DFT results

## triclinic LiSiSe2 (#2)
DFT (r2SCAN) results
K0: 24 GPa

## CdPSe3/SnS2 van der Waals heterostructure
r2SCAN+rVV10 with HSE06 band edges results
CBO (CdPSe3 − SnS2): 1.05 eV

## Ni(001)/GeO2(101) (rutile structure) interface
r2SCAN+rVV10 results
equilibrium interface separation deq: 1.32 angstrom

## AlB2-type YSi2(11-20)/Mo5Si3(100)
r2SCAN+rVV10 results
work of interfacial separation: 3.00 J/m²
minimum interfacial distance: 2.48 angstrom
contact potential difference (CPD): -0.511 eV

## TaB(001)/Tc(10-10)
r2SCAN+rVV10 results
work of interfacial separation: 5.94 J/m²
minimum interfacial distance: 2.04 angstrom
contact potential difference (CPD): -0.893 eV

## GaP(110)/Cu2O(110)
r2SCAN+rVV10 results
work of interfacial separation: 1.06 J/m²
minimum interfacial distance: 2.15 angstrom

## Mo2N(101)/c-BN(110) Schottky contact
r2SCAN+rVV10 with HSE06 band edges results
remark: this method failed a lab check: a barrier's change between two metals on one substrate
Schottky barrier to the conduction band: 3.07 eV
Schottky barrier to the valence band: 2.72 eV

## Fd-3m LiGa(110) on Fm-3m Na2Te(111), fit 2
r2SCAN+rVV10 results
minimum interfacial distance: 2.61 angstrom
interface dipole (ID): 1.25 eV

## Zr3AlN(001)/Zn2SnO4(010) [spinel (110)]
r2SCAN+rVV10 results
remark: this method failed a lab check: work of separation
work of interfacial separation: 4.32 J/m²

## interface of CdSe0.8125S0.1875 with In0.8125Al0.1875P0.75Sb0.25, pseudomorphic on GaSb(110)
HSE06 + spin-orbit coupling results
remark: this method failed a lab check: barrier for electrons
CBO (In0.8125Al0.1875P0.75Sb0.25 − CdSe0.8125S0.1875): 0.185 eV

## WSe2/W0.25Mo0.75S2 van der Waals heterostructure
r2SCAN+rVV10 results
interlayer adhesion energy: 17.7 meV/Å^2
interface spacing: 3.50 angstrom
interfacial dipole shift: -0.0436 eV

## PdSi(011)/Cu2ZnSnS4(100)
r2SCAN+rVV10 results
minimum interfacial distance: 2.10 angstrom
interface dipole (ID): 0.0262 eV

## BaSrTi2O6(110) [perovskite (100)]/Co3O4(100)
r2SCAN+rVV10 results
work of interfacial separation: 2.38 J/m²
minimum interfacial distance: 1.78 angstrom
interface dipole (ID): 0.328 eV

## BeO(0001)B with an ilmenite-type CaSnO3(0001) overlayer, lattice match 2
r2SCAN+rVV10 with HSE06 band edges results
VBO (CaSnO3 − BeO): 0.678 eV
CBO (CaSnO3 − BeO): -4.11 eV

## C2/m NbAs2(001) on C2/c Ta2O5(100)
r2SCAN+rVV10 results
minimum interfacial distance: 2.11 angstrom
interface dipole (ID): -0.597 eV

## Ca(100)/CaIn2P2(10-12) Schottky contact, lattice match 4
r2SCAN+rVV10 with HSE06 band edges results
remark: this method failed a lab check: a barrier's change between two metals on one substrate
Schottky barrier to the conduction band: 0.770 eV
Schottky barrier to the valence band: 0.371 eV

## MgBr2/MoSeTe van der Waals heterostructure
r2SCAN+rVV10 with HSE06 band edges results
remark: this method failed a lab check: barrier for holes
VBO (MoSeTe − MgBr2): 3.09 eV

## Cd3Te2S (Cc)
DFT (r2SCAN) results
V/N: 31.6 Å³ per atom

## CuGaSe2(110) with a LuNiSb(110) overlayer
r2SCAN+rVV10 with HSE06 band edges results
VBO (LuNiSb − CuGaSe2): 0.610 eV
CBO (LuNiSb − CuGaSe2): -0.410 eV

## As2Te3(100)/MgB7(001)
r2SCAN+rVV10 results
work of interfacial separation: 1.62 J/m²
minimum interfacial distance: 2.06 angstrom
interface dipole (ID): 0.280 eV

## HfGe2 on ZnSe(001)
DFT (r2SCAN) results
interfacial energy γ: -0.0883 J/m²

## interface of BaSnO3 with SrZrO3, pseudomorphic on PbHfO3(001)
a dielectric-dependent hybrid + spin-orbit coupling results
VBO (BaSnO3 − SrZrO3): -0.0218 eV
calculated energy gap of BaSnO3: 3.13 eV
calculated energy gap of SrZrO3: 5.93 eV

## Pa-3 CuS2(110) on P63/mmc BaAgP(11-20)
r2SCAN+rVV10 results
remark: this method failed a lab check: work of separation
work of interfacial separation: 1.36 J/m²

## Fm-3m NaCl(100) on Fm-3m CaS(100)
r2SCAN+rVV10 with HSE06 band edges results
VBO (NaCl − CaS): -2.65 eV
CBO (NaCl − CaS): 0.637 eV

## TiPtSn(110)/FeSi(110)
r2SCAN+rVV10 results
work of interfacial separation: 4.18 J/m²
minimum interfacial distance: 2.32 angstrom
interface dipole (ID): -1.11 eV

## TiRu(111)/WO3(001)
r2SCAN+rVV10 results
remark: this method failed a lab check: work of separation
work of interfacial separation: 2.78 J/m²

## La2O2Se(0001)/BaO2(110)
r2SCAN+rVV10 results
work of interfacial separation: 0.641 J/m²
minimum interfacial distance: 2.61 angstrom
interface dipole (ID): 1.33 eV

## Sr2ZnN2(001)/InP(100)
r2SCAN+rVV10 results
work of interfacial separation: 1.05 J/m²
minimum interfacial distance: 2.17 angstrom
interface dipole (ID): -2.83 eV

## orthorhombic intermetallic Zr3Co (#63)
r2SCAN+rVV10 results
work of adhesion to Cu(111) (r2SCAN+rVV10): 3.35 J/m²

## VTc(110)/ScTaO4(010), lattice match 3
r2SCAN+rVV10 results
remark: this method failed a lab check: work of separation
work of interfacial separation: 1.73 J/m²

## thortveitite-type Ca2As2O7 (C2/m)
DFT (r2SCAN) results
shear modulus μ: 39 GPa
Young's modulus: 102 GPa

## SrTe(100)/BaZrO3(100)
r2SCAN+rVV10 results
work of interfacial separation: 0.640 J/m²
minimum interfacial distance: 2.64 angstrom
interface dipole (ID): 0.995 eV